First-principles data

DFT-PBEsol run on S substituting for Ir at the Σ3 (111)[1-10] symmetric tilt grain boundary in CsCl-type IrAl, one solute atom per 0.62 nm² (remark: not checked against measurements; the solute relaxes over 1 Å off that site) finished: impurity segregation energy at the most favourable site with respect to a substitutional lattice site in bulk IrAl (negative = exothermic) = -2.24 eV